formula  symmetry  method  electron mass (along b) [m_e]
NiVP2O8  P21/m  r2SCAN+U  12